{"formula": "unsupported (010) nanosheet comprising 6 cationic layers of m-HfO2 (P21/c)", "case": "1×2 cell, bare", "xc": "r²SCAN on r²SCAN+rVV10 geometries", "remark": "not checked against measurements", "surface energy (mean of both faces) [J/m2]": 1.56, "energy relative to the bulk monoclinic (P21/c) phase [meV per cation]": 428.5, "magnitude of the difference between its faces' vacuum levels [eV]": 0.00}